Calculated properties

ZrSi2 (space group Cmcm), V_Zr–He complex, helium with 10 Si in its first coordination shell by RPBE on rescaled r²SCAN geometries (remark: not checked against measurements) -> binding energy of interstitial helium to the vacancy excluding ZPE (positive for attraction) 2.19 eV, vacancy trap binding energy for the helium interstitial (attraction positive, r2SCAN ZPVE included) 2.23 eV